At the DFT (r2SCAN) level, crystalline Zr3AlC4 on an a-ZrO2 substrate, with 7 interfacial O atoms per nm² (remark: a learned potential made the glass; this method failed its lab check) shows an effective work function of 4.021 eV. According to DFT (r2SCAN), crystalline Zr3HfC4 on an a-HfO2 substrate, with 7 interfacial O atoms per nm² (remark: a learned potential made the glass; this method failed its lab check) has an effective work function of 3.556 eV. According to DFT (r2SCAN), IrNb on an a-SiO2 substrate (remark: a learned potential made the glass) has an effective work function of 3.990 eV and a work function of the parted electrode of 3.985 eV. According to DFT (r2SCAN), FeZn on an a-ZrO2 substrate (remark: a learned potential made the glass; this method failed a lab check: effective work function on HfO₂) has an effective work function of 3.837 eV. At the DFT (r2SCAN) level, largely disordered MoTl on amorphous ZrO2 with 2 O/nm² between them (remark: a learned potential made the glass; this method failed its lab check) shows an effective work function of 4.237 eV. According to DFT (r2SCAN), largely disordered Y3Pt on an a-ZrO2 substrate (remark: a learned potential made the glass; this method failed its lab check) has an effective work function of 3.532 eV. According to DFT (r2SCAN), Bi3Co on amorphous Al2O3 (remark: a learned potential made the glass; this method failed a lab check: effective work function on HfO₂) has an effective work function of 4.309 eV. At the DFT (r2SCAN) level, Ru3Y on amorphous HfO2 (remark: a learned potential made the glass; this method failed a lab check: effective work function on HfO₂) shows an effective work function of 3.621 eV.